Computed values

When a Ca3Ga3TaSi2O14(10-10) slab in P321, trigonal is calculated with DFT (r2SCAN), the E_vac − E_VBM is 6.74 eV.
When a MgBeSi2P4(100) slab in I-4, tetragonal is calculated with DFT (r2SCAN), the E_vac − E_VBM is 5.02 eV.
When a EuH2(100) slab in Pnma, orthorhombic is calculated with DFT (r2SCAN), the E_vac − E_VBM is 2.92 eV.
When a LiSr3RuO6(01-12) slab in R-3c, rhombohedral is calculated with DFT (r2SCAN), the E_vac − E_VBM is 3.05 eV.
We ran DFT (r2SCAN) on a pyrochlore Sc2Si2O7(110) slab in Fd-3m, cubic and found that its E_vac − E_VBM is 6.39 eV.
We ran DFT (r2SCAN) on a LaOS(100) slab in Cmce, orthorhombic and found that its E_vac − E_VBM is 5.55 eV.
We ran DFT (r2SCAN) on a BiInTa2O8(100) slab in P2/c, monoclinic and found that its E_vac − E_VBM is 4.55 eV.
When a NaCuTe2(001) slab in P21/c, monoclinic is calculated with DFT (r2SCAN), the E_vac − E_VBM is 3.88 eV.
When a LiNbO3(011) slab in Pnma, orthorhombic is calculated with DFT (r2SCAN), the E_vac − E_VBM is 7.83 eV.
We ran r2SCAN+rVV10 on the (001) surface of CaAl(HAsO4)(AsO4)·2H2O in P21 and found that its E_vac − E_VBM is 7.71 eV.
When an YAlSe3(100) slab in P21/c, monoclinic is calculated with r2SCAN+rVV10, the E_vac − E_VBM is 6.73 eV.
We ran r2SCAN+rVV10 on the (010) surface of LiInS2 in Pna21 and found that its E_vac − E_VBM is 6.46 eV.
When the (101) surface of LiNiSnO4 in Imma is calculated with DFT (r2SCAN), the E_vac − E_VBM is 5.22 eV.
We ran DFT (r2SCAN) on a CdIn2Se4(103) slab in I-42m, tetragonal and found that its E_vac − E_VBM is 6.29 eV.
When a Ca3SiO4Cl2(100) slab in P21/c, monoclinic is calculated with DFT (r2SCAN), the E_vac − E_VBM is 6.45 eV.
When a Ga4SnSb2S(102) slab in I-42m, tetragonal is calculated with r2SCAN+rVV10, the E_vac − E_VBM is 4.90 eV.